Within PBEsol, SnGe2C in R3m, No. 160 is found to have a formation energy of 0.48 eV per atom. Within HSE06, LaRuGe3 in I4mm is found to have a formation energy of -0.72 eV per atom. ZnCuGaAl in Cmme, No. 67 was studied in r2SCAN+SOC, where its formation energy equals 0.01 eV per atom. Pb2Sn2HgS5 in Cm, No. 8 was studied in LDA (remark: doubtful: it includes the strain energy of another functional's geometry), where its formation energy equals -0.47 eV per atom. Within PET-OMAD-S (machine-learned potential), ZrSiP2 in Pm, No. 6 is found to have a formation energy of -0.85 eV per atom. Within PET-OMat-S (machine-learned potential), SrZnAgSn2 in I-4m2, No. 119 is found to have a formation energy of -0.37 eV per atom. Within LDA, RbBrCl2 in R-3m is found to have a formation energy of -1.33 eV per atom. Experimentally, RbBrCl2 (phase not stated) has a formation enthalpy of -116.2 kcal/mol (298 K). Mg2TaN3 in C2/m, No. 12 was studied in optB86b-vdW (remark: doubtful: it includes the strain energy of another functional's geometry), where its formation energy equals -1.32 eV per atom. Within r2SCAN, ZrRhSi in Pnma is found to have a formation energy of -1.16 eV per atom. Within r2SCAN, MgScIrRh in F-43m, No. 216 is found to have a formation energy of -0.81 eV per atom. Al4N2PAs in P3m1, No. 156 was studied in PET-OMat-S (machine-learned potential), where its formation energy equals -0.65 eV per atom. Within PBEsol, ordered Sr0.75Ca0.25AuP in C2/m, No. 12 is found to have a formation energy of -0.94 eV per atom. Within PBEsol, LaIr2GeSi in I4mm, No. 107 is found to have a formation energy of -0.94 eV per atom. Within r2SCAN+D3(BJ)+SOC, Hf3STe5 in R3 (remark: doubtful: it includes the strain energy of another functional's geometry) is found to have a formation energy of -1.12 eV per atom. CuInSe2 in I-42m was studied in WC, where its formation energy equals -0.31 eV per atom. In the lab, CuInSe2 (I-42d) shows a formation enthalpy of -200 kJ/mol. Within PET-OMAD-S (machine-learned potential), Cs2PtC2 in P-3m1, No. 164 is found to have a formation energy of -0.05 eV per atom. Within SevenNet-0 (machine-learned potential), CsRbScInO4 in P2/m, No. 10 is found to have a formation energy of -2.02 eV per atom. ordered Ba0.5Ca0.5Te in P4/mmm, No. 123 was studied in BLYP, where its formation energy equals -1.86 eV per atom. Ga2Al4N3As3 in Cm, No. 8 was studied in PBEsol, where its formation energy equals -0.47 eV per atom. TaAu4 in C2/m, No. 12 was studied in r2SCAN, where its formation energy equals 0.02 eV per atom. Within r2SCAN+rVV10, CoNi2Cu3Sn6 in R-3, No. 148 is found to have a formation energy of -0.08 eV per atom. FeRuB2 in Imm2 was studied in RPA@r2SCAN (remark: doubtful: it includes the strain energy of another functional's geometry), where its formation energy equals -0.16 eV per atom. Zn7S2Se3Te2 in R3m, No. 160 was studied in AM05 (remark: doubtful: it includes the strain energy of another functional's geometry), where its formation energy equals -0.50 eV per atom. Ti3MoCN3 in Pmm2, No. 25 was studied in SevenNet-l3i5 (machine-learned potential), where its formation energy equals -1.22 eV per atom.